{"formula": "O6Ra2SnZr", "sg": "No. 225", "case": "neutral radium-on-zirconium antisite, 40-atom cell", "xc": "DFT (r2SCAN)", "total spin magnetic moment of the cell [Bohr magnetons]": 2, "maximum site-projected spin moment [Bohr magnetons]": 0.265}